Simulation summary

Crystal & Space group & Case & Theory & Remark & Result & experiment \\
\hline
monoclinic AgCu₅I₆ & #6 & uniaxial [010] strain of -0.75% & PBE+D3+SOC & - & electron effective mass m* 0.16 m_0 & - \\
monoclinic LaHO₂ & #11 & - & r2SCAN & - & lattice parameter a 4.443 Å; length of lattice vector b 3.935 Å; c 6.413 Å; calculated density 5.335 g/cm³; mean NN distance 1.684 Å; β (conventional cell) 107.3 deg & density = 5360 kg/m³, or 5.36 g/cm³ (monoclinic) \\
monoclinic In₂GaAlP₄ & #8 & (001) biaxial strain, ε = -2% & PBEsol & doubtful & ε(0) 12.6 & - \\
SbVSe4 & P-6m2 & +1% biaxial strain in the (0001) plane & PBE+D3(BJ) & - & lattice parameter a 3.503 Å; c 12.74 Å; calculated density 5.993 g/cm³; mean NN distance 2.661 Å; shortest Se nearest-neighbour distance 2.542 Å; longest Se–neighbour distance in the first coordination sphere 2.780 Å & - \\